compound  symmetry  case  functional  computed E_gap [eV]
VTl2F4  I4/mmm  +2.4% equibiaxial strain in (001)  HISS  2.31